First-principles data

Formula & Space group & System & Theory & Remark & Result \\
\hline
ordered Ga$_{0.125}$Al$_{0.875}$N & Cm, no. 8 & Nb incorporated on the Ga sublattice (Nb$_\text{Ga}$), ordered structure, atoms exchanged with the bulk elements & r²SCAN with HSE06 band edges & not checked against measurements & defect formation energy at mid-gap 0.92 eV; lowest-formation-energy charge state at midgap 2 e \\
near-interface Si dangling bond with three Si back-bonds at HfSiO$_4$/Si(001) & - & 0.5 Å into the Si from interface 2, the lower (001) face of Si against HfSiO4, total charge 0, reaction: Si-H → H in one of that atom's back bonds & HISS & one path at one site in one model; the same calculation in HSE06 missed its lab check & forward activation energy 1.83 eV; reverse energy barrier 0.21 eV; reaction energy 1.62 eV \\